First-principles data

Within r2SCAN, Mg4RhIrSn2 intermetallic (P-6m2, hexagonal) is found to have a Rh 4d PDOS at EF (states/eV/Rh atom) of 0.41, an Ir 5d PDOS at EF (states/eV/Ir atom) of 0.39, a Sn 5s PDOS at EF (states/eV/Sn atom) of 0.037 and a Sn 5p PDOS at EF (states/eV/Sn atom) of 0.51.